Calculated properties

orthorhombic Rb₂LiAsO₄ (Cmc2₁, #36) | r2SCAN (remark: signs depend on the cell's orientation) | r51 (electronic contribution): -0.66 pm/V | r13 (electronic contribution): -0.67 pm/V | r33 (electronic contribution): 0.53 pm/V | r42 (electronic contribution): 0.21 pm/V | r23 (electronic contribution): 0.21 pm/V